Simulation summary

(11-20)-oriented CuPt-ordered Ga0.5Al0.5As surface in R3m, thickness t = 12.0 Å by PBEsol => E_vac − E_VBM 5.16 eV